Within rev-vdW-DF2 on r2SCAN+rVV10 geometries, one Cl atom on a suspended h-BN monolayer with a V_B whose 3 rim atoms are O-substituted (remark: r2SCAN+rVV10 missed the one such barrier measured; bonds of the sheet break open; partly strain, at r2SCAN+rVV10's lattice constant) is found to have an energy of the penetration transition state with respect to the isolated atom of 2.71 eV, a through-sheet TS energy relative to ½ Cl2 of 4.12 eV and a TS energy for passing through the layer relative to the pristine-layer adatom of 3.45 eV.
Within HSE06, an iridium-on-aluminum substitution (Ir_Al) in alpha-Al2O3 (charge -1, spin 1/2, about C1 symmetry, nucleus: Al with 6 O at 1.82 to 2.03 Å, 2.75 Å from the atom with the most spin) is found to have a ²⁷Al nuclear quadrupole coupling constant (NQCC) of -2.12 MHz, an EFG asymmetry parameter η of 0.65, a net unpaired spin inside the atomic Voronoi polyhedron of 0.000 electrons, a l = 0 projected spin population in the atom's PAW sphere of -0.001 electrons and a local p-channel spin population (PAW-sphere projection) of -0.001 electrons.